crystal  case  functional  remark  highest-frequency H vibrational mode (harmonic) [1/cm]  QTAIM charge of H [e]
an O vacancy holding one H in amorphous InGaZnO4  charge -1, with H bonded to Ga at 1.69 Å, In at 1.98 Å, and 2.40 Å from the nearest O  r2SCAN  a learned potential made the glass; this method's wavenumbers just missed their lab check  1593  -0.51